Simulation summary

triclinic O12YZr5 (P1) by r2SCAN, with HSE06's ε∞ → εs 25.0